PbBiAl2O5F (P42/m) was studied in DFT-r2SCAN, where its density ρ equals 7.30 g/cc and its crystal binding energy relative to isolated atoms equals 5.22 eV atom⁻¹.
Within DFT-r2SCAN, monoclinic FeAsSe (P2₁/c) is found to have a cell volume per atom of 15.7 Å³/atom.
Within r2SCAN+rVV10, tetragonal CuCd₂InSe₄ (I4̄2m) is found to have a density ρ of 5.69 g/cc, an E_compound − E_competing phases of 8 meV per atom and a crystal binding energy relative to isolated atoms of 3.15 eV atom⁻¹.
Within DFT-r2SCAN, Mg3Al2Ge3P8 (P-4) is found to have a net spin moment of 0.00 μ_B/atom.
The (110) facet of tetragonal ScNi₃ (P4̄m2) was studied in DFT-r2SCAN, where its work function φ equals 3.76 eV.
rhombohedral thallium(I) hexafluorosilicate (R3̄m) was studied in DFT-r2SCAN, where its cell volume per atom equals 16.0 Å³/atom.
The (011̄2) facet of trigonal CuTcO₄ (P3₁21) was studied in r2SCAN+U+rVV10, where its VBM depth below vacuum equals 6.85 eV.
Within r2SCAN+U, LaBi8Fe7(BO3)16 (P-1) is found to have a bulk modulus of 140 GPa.